Computed values

TiNb5 (Cmmm), at 7.5 GPa by BEEF-vdW → density of electronic states g(E) within roughly 0.2 eV on either side of the Fermi level 1.565 states/eV per atom
HfSnO (P3m1) by LDA → density of electronic states g(E) within roughly 0.2 eV on either side of the Fermi level 0.299 states/eV per atom, average band velocity magnitude at E_F 6.834 10⁵ m/s
Au2Co2Mo (P-3m1, no. 164) by OFR2 → density of electronic states g(E) within roughly 0.2 eV on either side of the Fermi level 0.868 states/eV per atom, spin polarization near E_F -29.14 %, largest on-site spin moment 1.398 μB
AlZr4C2As (P-6m2, no. 187) by r2SCAN → density of electronic states g(E) within roughly 0.2 eV on either side of the Fermi level 0.439 states/eV per atom
ordered Hf0.25Ti0.75 (P4/mmm, no. 123) by PBEsol → density of electronic states g(E) within roughly 0.2 eV on either side of the Fermi level 1.627 states/eV per atom, average band velocity magnitude at E_F 3.418 10⁵ m/s, free-carrier plasma energy averaged over all directions 5.766 eV, bulk resistivity × MFP, directional mean 5.733 10⁻¹⁶ Ω m², unscreened plasma energy in the basal plane 5.783 eV, unscreened plasma frequency along c 5.762 eV
CrMnB2 (Amm2, no. 38) by WC → density of electronic states g(E) within roughly 0.2 eV on either side of the Fermi level 0.682 states/eV per atom, average band velocity magnitude at E_F 2.736 10⁵ m/s, spin polarization near E_F 15.07 %, largest on-site spin moment 1.714 μB
GaNbTi2 (Fm-3m, no. 225) by WC+SOC → density of electronic states g(E) within roughly 0.2 eV on either side of the Fermi level 0.833 states/eV per atom, average band velocity magnitude at E_F 3.700 10⁵ m/s
PtVTi2 (P4/mmm, no. 123), on the lattice of Hf2VPt by PBEsol → density of electronic states g(E) within roughly 0.2 eV on either side of the Fermi level 1.181 states/eV per atom, average band velocity magnitude at E_F 3.025 10⁵ m/s, free-carrier plasma energy averaged over all directions 4.695 eV, unscreened plasma energy in the basal plane 5.127 eV, unscreened plasma frequency along c 3.683 eV, bulk resistivity × MFP, directional mean 8.618 10⁻¹⁶ Ω m²
ordered Pd2In0.5Ga0.5Al2 (C2/m, no. 12), -2% uniaxial strain along [001] by SOGGA → density of electronic states g(E) within roughly 0.2 eV on either side of the Fermi level 0.251 states/eV per atom, strain energy 3.300 meV per atom, longitudinal stress in uniaxial tension (+) or compression (−) -3.239 GPa
Al4AgCa (F-43m, no. 216) by LDA (remark: doubtful) → density of electronic states g(E) within roughly 0.2 eV on either side of the Fermi level 0.675 states/eV per atom
AgHf4N2S (P-6m2, no. 187) by HSE06 → density of electronic states g(E) within roughly 0.2 eV on either side of the Fermi level 0.338 states/eV per atom
MoV5Si2 (P-4m2, no. 115) by r2SCAN+SOC (remark: doubtful: the average over energy may be far from the value at the Fermi level itself, and can even change the other way) → density of electronic states g(E) within roughly 0.2 eV on either side of the Fermi level 1.157 states/eV per atom
GaPd2SrP (I4mm, no. 107) by PBEsol → density of electronic states g(E) within roughly 0.2 eV on either side of the Fermi level 0.587 states/eV per atom, Voigt–Reuss–Hill shear modulus 32.92 GPa, modulus of elasticity (Hill average) 88.34 GPa, C11 148.4 GPa, C12 42.83 GPa, C13 81.66 GPa
GaNb (Cmcm, no. 63) by PBEsol → density of electronic states g(E) within roughly 0.2 eV on either side of the Fermi level 0.265 states/eV per atom, average band velocity magnitude at E_F 4.520 10⁵ m/s
AlIr3V2 (P4/mmm, no. 123) by LDA (VWN) → density of electronic states g(E) within roughly 0.2 eV on either side of the Fermi level 0.784 states/eV per atom
ordered Si0.5Ge0.375Sn0.125 (R3m, no. 160) by LDA → density of electronic states g(E) within roughly 0.2 eV on either side of the Fermi level 0.112 states/eV per atom
A15 triniobium germanide, +1.5% uniaxial strain along [110], other dimensions held by r2SCAN+SOC → density of electronic states g(E) within roughly 0.2 eV on either side of the Fermi level 1.309 states/eV per atom, strain energy 2.082 meV per atom, longitudinal stress in uniaxial tension (+) or compression (−) 3.420 GPa
Al2NiPd3La2 (P3m1, no. 156) by r2SCAN+rVV10 → density of electronic states g(E) within roughly 0.2 eV on either side of the Fermi level 0.573 states/eV per atom
PtCuCaSi2 (I-4m2, no. 119), +1.2% biaxial strain in the (001) plane by LDA → density of electronic states g(E) within roughly 0.2 eV on either side of the Fermi level 0.443 states/eV per atom
PtSeTe (C2/m, no. 12), +1.5% shear strain between [010] and [001] by vdW-DF3-opt1 → density of electronic states g(E) within roughly 0.2 eV on either side of the Fermi level 0.382 states/eV per atom
Ta2Se (P4/nmm, no. 129), +2.4% uniaxial strain along [100] by LDA → density of electronic states g(E) within roughly 0.2 eV on either side of the Fermi level 0.593 states/eV per atom
CdPd5Se (P4/mmm, no. 123) by vdW-DF3-opt1 → density of electronic states g(E) within roughly 0.2 eV on either side of the Fermi level 0.298 states/eV per atom
D022 Pd3Nb (I4/mmm, no. 139), -1.5% biaxial strain in the (110) plane by HSE06 → density of electronic states g(E) within roughly 0.2 eV on either side of the Fermi level 0.324 states/eV per atom, average band velocity magnitude at E_F 6.058 10⁵ m/s, strain energy 8.576 meV per atom, mean in-plane stress (negative in compression) -6.143 GPa
IrPtMo5Nb (Pmm2, no. 25) by r2SCAN+SOC → density of electronic states g(E) within roughly 0.2 eV on either side of the Fermi level 1.109 states/eV per atom
Pd2AuAl3 (P4/mmm), on the lattice of Pd2NiAl3 by PBEsol → density of electronic states g(E) within roughly 0.2 eV on either side of the Fermi level 0.237 states/eV per atom, free-carrier plasma energy averaged over all directions 7.913 eV, unscreened plasma energy in the basal plane 8.045 eV, unscreened plasma frequency along c 7.643 eV, bulk resistivity × MFP, directional mean 9.159 10⁻¹⁶ Ω m², in-plane ρλ product 8.851 10⁻¹⁶ Ω m²
PdPtMg4Ge2 (P-6m2, no. 187) by BEEF-vdW → density of electronic states g(E) within roughly 0.2 eV on either side of the Fermi level 0.248 states/eV per atom
Al5Ti3 (P4/mmm, no. 123), on the lattice of Ti3Pd5 by HSE06 → density of electronic states g(E) within roughly 0.2 eV on either side of the Fermi level 0.575 states/eV per atom
RhFe2Mn (I4/mmm, no. 139) by LDA → density of electronic states g(E) within roughly 0.2 eV on either side of the Fermi level 1.692 states/eV per atom, average band velocity magnitude at E_F 2.975 10⁵ m/s, spin polarization near E_F -0.84 %, largest on-site spin moment 0.538 μB
Mg2PdIn (P4/mmm) by WC → density of electronic states g(E) within roughly 0.2 eV on either side of the Fermi level 0.323 states/eV per atom, average band velocity magnitude at E_F 10.03 10⁵ m/s
antiperovskite AlGd3C by HSEsol → density of electronic states g(E) within roughly 0.2 eV on either side of the Fermi level 0.338 states/eV per atom, spin polarization near E_F -30.35 %, largest on-site spin moment 7.023 μB
FeTa5 (Cmmm, no. 65) by r2SCAN → density of electronic states g(E) within roughly 0.2 eV on either side of the Fermi level 0.748 states/eV per atom
Ti3Zn2Ga (P-3m1) by PBEsol → density of electronic states g(E) within roughly 0.2 eV on either side of the Fermi level 0.920 states/eV per atom, free-carrier plasma energy averaged over all directions 2.856 eV, unscreened plasma energy in the basal plane 2.814 eV, unscreened plasma frequency along c 2.937 eV, bulk resistivity × MFP, directional mean 14.28 10⁻¹⁶ Ω m², in-plane ρλ product 14.63 10⁻¹⁶ Ω m²